| Formula | Space group | System | Method | Remark | Result |
|---|---|---|---|---|---|
| clean (100) surface of germanium with buckled dimers in a p(2×2) arrangement | - | one impact of a neutral 15 eV Ar atom, normal incidence, aimed at a point 0.1 Å from the middle of the widest gap between the top atoms, trajectory passing 1.88 Å from a Ge atom 1.6 Å below the top and 0.26 Å from a Ge atom 3.0 Å below the top, slab at 0 K, depth measured down from the host's highest atom, negative above it | r²SCAN molecular dynamics | one trajectory, not a mean | instantaneous depth of the bombarding particle 1.3 fs into the trajectory -2.24 angstrom; instantaneous depth of the bombarding particle 8.9 fs into the trajectory -1.59 angstrom; instantaneous depth of the bombarding particle 16.6 fs into the trajectory -0.94 angstrom; instantaneous depth of the bombarding particle 24.3 fs into the trajectory -0.29 angstrom; instantaneous depth of the bombarding particle 32.4 fs into the trajectory 0.35 angstrom; instantaneous depth of the bombarding particle 41.9 fs into the trajectory 0.98 angstrom |
| Rh in place of one Ir atom 2.3 Å below the Al/Ir-terminated IrAl(110) surface | - | - | rev-vdW-DF2 | - | Rh height above the topmost atoms of the clean surface -2.34 angstrom; Δr(Rh) relative to the lattice site 0.00 angstrom; shortest d(Rh–Al) 2.53 angstrom; shortest d(Rh–Ir) 2.98 angstrom; partial charge on Rh from Bader analysis -1.44 e; maximum host-atom displacement 0.01 angstrom |
| hydroxylated β-Ga2O3(010) surface with 5.8 terminal and 5.8 bridging OH groups per nm² | - | reacted acetylacetone (enol) (split into C5H7O2 (on Ga) and H (on O)), adsorbed at a surface density of 0.73 × 10¹⁴ per cm² | r²SCAN on r²SCAN+rVV10 geometries | other products may be lower | adsorption-induced vacuum level shift ΔE_vac (relative to the surface without adsorbate) -0.60 eV |
| monoclinic ZrO2 | - | Ni dopant on a Zr site, spin state with total moment 2 μB for defect charge +2 and 1 μB for defect charge +1, metastable form of the defect at charge +1 | DD-r²SCAN | the same atoms are lower as another defect; a real capture probably passes through an excited state; the carrier changes its orbital on the way; the host also self-traps holes; from an extrapolated curve; such barriers missed their lab check, and real ones can be far lower | classical barrier for hole capture at charge state +1 (configuration-coordinate diagram) 0.02 eV; Marcus activation energy for hole capture by the defect in charge state +1 0.02 eV |
| clean Rh(111) | - | band of the Rh-O stretch of O bonded to C and Rh (one mode per cell) at the reacting site after the step CoCp(CO)2 → Co(C5H5)(CO)* + CO*, cell covering 1.0 square nanometres | r²SCAN+rVV10 | not checked against measurements; the product may have lower forms | integrated IR absorption intensity per cell, polarised along the surface normal 0.3 km/mol |
| wurtzite AlN | P63mc | Ir on Al's site, charge -1, spin 3/2, about C3v symmetry, nucleus: Al with 4 N at 1.85 to 1.90 Å, 3.2 Å from the atom with the most spin, mean of 3 alike | DD-PBE0 on HSE06 geometries | the isotropic part lacks core polarization | ²⁷Al isotropic hyperfine coupling constant 2.25 MHz; ²⁷Al anisotropic hyperfine constant b (A∥ = a + 2b) 0.45 MHz |
| stibnite Sb2S3 | Pnma | Ge on S's site, on the 4c site with 3 Sb neighbours at a mean 2.75 Å | DD-RSH-CAM | - | d_min(Ge–Sb), q = -2 2.70 angstrom; Ge displacement from the ideal lattice site, charge state -2 0.26 angstrom |
| near-interface arsenic vacancy in the Al2O3/In-terminated InAs(001) stack | - | 8.2 Å into the InAs from interface 2, the lower cation-terminated (001) face of InAs against Al2O3, at a site bonded to 4 In, Fermi level at the VBM of InAs, against grey As | HISS | one site in one model; a charge may be bound only by the small cell; not checked against measurements | E_form(q = -2) 5.55 eV |
| polar orthorhombic (Pca21) ZrO2 with Ca on 6.25% of the cation sites and Ta on 12.5% of the cation sites | - | stress-free, one quasi-random Zr26Ta4Ca2O64 cell | r²SCAN+rVV10 | not checked against measurements | a-axis length 5.265 angstrom; b-axis length 5.051 angstrom; unit-cell dimension along the c axis 5.094 angstrom |
| lone Al adatom on biaxially stretched single-layer WSe2 (1.5% tensile strain) | - | - | transition-state theory on rev-vdW-DF2 with r²SCAN+rVV10's prefactor | the same calculation in r2SCAN+rVV10 missed its lab check on barriers; the program warned about an electronic state | per-path rate constant for hopping in the lowest-barrier direction at 25 °C 1.4e+10 s⁻¹; per-path rate constant for hopping in the lowest-barrier direction at 100 °C 5.4e+10 s⁻¹; per-path rate constant for hopping in the lowest-barrier direction at 250 °C 2.5e+11 s⁻¹; per-path rate constant for hopping in the lowest-barrier direction at 400 °C 5.9e+11 s⁻¹ |
| amorphous Al2O3 film with TaN(001) top and bottom electrodes | - | model's only O atom bonded to one Al and one Ta in the amorphous Al2O3 in a stack | PBEsol on r²SCAN geometries | atoms' shifts narrowly missed their lab check; one small model of the interface; the stack has a lower, rebuilt form; the shift's zero is unsure by a few tenths of an eV | initial-state O 1s binding-energy shift (relative to the mean line 3 to 5.5 Å from the metal in the amorphous Al2O3) -0.72 eV |
| the reaction SiH3N(CH3)2* → SiH2N(CH3)2* + H* on Si-terminated Mo3Si(110) precovered with 8.9 Cl per nm² | - | 1.35 nm² cell | rev-vdW-DF2 | this method missed its lab check on clean surfaces' barriers; the layer rearranges into a higher form than its reference, and a lower one may exist | reaction barrier measured from the adsorbed reactant 1.61 eV; E_a,app (from the gas-phase reactant) 1.18 eV |
| amorphous GeSe2 | - | one NH3 molecule, at one cell's bottleneck, centred 2.26 Å from the nearest atom of the undisturbed glass, closest contact H to Se 2.66 Å | r²SCAN on r²SCAN+rVV10 geometries | not checked against measurements; a learned potential made the glass; one of the path's saddles is unconfirmed, so the barrier may be too low; a lower path may be missing | overall permeation barrier along the optimal minimum-energy path (MEP) through the glass, referenced to the isolated gas species 0.54 eV; migration energy E_m (deepest site to the peak of the lowest-barrier path across the glass) 1.11 eV |
| monoclinic HfO2 | P21/c | F on O's site next to In on Hf's site, in its lowest form at each charge | DD-r²SCAN | not checked against measurements | ΔV_rel (q = +1, E_F = E_V) 2.9 Å³; ΔV_rel (q = +1, E_F = E_C) 4.2 Å³ |
| SiO2 layer on the 4H-SiC(11-20) surface | - | Si atom (bonded to 3 C at 1.87 to 1.88 Å and 1 Si at 2.17 Å; bonded to the added Si; 1.9 Å into the 4H-SiC from the interface) at Si on C's site (charge 0; 3.7 Å into the 4H-SiC from the interface) in a stack | PBEsol ΔSCF on HSE06 geometries | atoms' shifts narrowly missed their lab check; one small model of the interface; the frozen core made Si's shifts 12% too large in test molecules | Si 2p XPS chemical shift from the mean binding energy in the defect-free 4H-SiC interior -0.65 eV; initial-state contribution to the Si 2p core-level shift relative to the mean line position inside defect-free 4H-SiC -0.54 eV; final-state (FS) part of the silicon 2p photoemission line shift from the interior average of the 4H-SiC in the absence of the defect -0.11 eV |
| cubic InP | F-43m, No. 216 | complex of a Si dopant on an In site and a H interstitial defect, charge +1, spin 1/2, about C3v symmetry, nucleus: In with 4 P at 2.54 to 2.55 Å, 2.55 Å from the atom with the most spin, mean of 3 alike | PBEsol on HSE06 geometries | this charge is never the stable one; the isotropic part lacks core polarization | isotropic hyperfine coupling constant a_iso for ¹¹⁵In -31.6 MHz; b(¹¹⁵In) (A∥ = a + 2b) -0.73 MHz |
| atomic O adsorbed on Ni-terminated δ-Ni2Si(100) (axes b < a < c) precovered with 15.3 Si per nm² | - | 1.05 nm² of surface per periodic cell | rev-vdW-DF2 | this method missed its lab check on clean surfaces | reaction energy of formation from gaseous H2O and gaseous H2 -1.42 eV; ΔE_ads relative to the clean surface (positive = weaker adsorption) -1.15 eV |
| polar orthorhombic ZrO2 (space group 29) with cation-site Be at 3.12% and compensating O vacancies on 1.56% of the O sublattice | - | (111)-oriented film at +2% biaxial strain, single Zr31BeO63 special quasirandom structure, lowest unconstrained polarization-switching path found for 32 formula units | r²SCAN+rVV10 | - | cell volume per cation at the saddle point 34.58 Å³; theoretical E_gap (at the transition state) 4.20 eV |
| Br atom transfer from adsorbed SiBr2 to the Si-terminated Mo5Si3(110) surface, leaving SiBr* | - | - | r²SCAN+rVV10//rev-vdW-DF2 | not checked against measurements | ΔE_rxn (species adsorbed separately) -0.52 eV |
| CoCp(CO)2 adsorbed on α-cristobalite SiO2(101) with 4.9 F per nm² | - | undissociated, 0.61 molecules/nm² | r²SCAN+rVV10 | not checked against measurements | adsorption energy, defined as E(adsorbate/surface) − E(surface) − E(free adsorbate) -0.61 eV |
| MgO | Fm-3m | B on Mg's site next to B on Mg's site, charge +1, spin 1/2, about C2 symmetry, nucleus: O with 6 Mg at 2.08 to 2.20 Å, 2.79 Å from the atom with the most spin, mean of 2 alike | r²SCAN on HSE06 geometries | this charge is never the stable one | ¹⁷O C_Q 0.66 MHz; Voronoi spin population of the atom 0.001 electrons |
| Si4O5N2 in the amorphous state | - | reaction Si-N + H2 → Si-H + H-N of one molecule with one Si-N bond, attack at Si bearing 2 O and 2 N, one 1.73 Å bond chosen as representative, leaving N attached to 3 Si with its other bonds 131° and 131° from it | rev-vdW-DF2 on r²SCAN+rVV10 geometries | barely checked against measurements; a learned potential made the glass; probably about 0.2 eV too low, to judge by coupled cluster on molecules; the attacked bond doesn't fully break; a higher saddle may lie on the way | energy of the transition state with respect to the separated reactants (free molecule and glass) 2.61 eV; activation energy relative to the molecule's lowest-energy state next to the bond 2.71 eV |
| wz-ZnS with a cation-site Cd concentration of 16.7% | - | zero stress, single Zn40Cd8S48 SQS, homogeneous polarization switching via the nonpolar h-BN-like phase | r²SCAN | not checked against measurements | ferroelectric switching barrier 318.9 meV per formula unit; energy difference between the reversed and initial states at fixed dopant positions 0.1 meV per formula unit; spontaneous polarisation along c, taken as half the switched charge 61.5 μC/cm2 |
| Ga replacing Si near the interface of SiO2 on the polar GaN surfaces | - | Ga-face (0001) GaN/a-SiO2 interface 1, site 5.9 Å into the SiO2, bonded to 4 O | HSE | one site in one model; shallow levels aren't counted | charge state with minimum formation energy at the GaN VBM 0.00 e; stable charge state at the CBM of GaN -1 e |